Calculations on a sheet of GaTe with r2SCAN yield an ionization energy of 5.2 eV.